First-principles data

* Ga4Sb3As [P-43m], (110) surface: r²SCAN+rVV10 γ$_{surf}$ 0.69 J/m²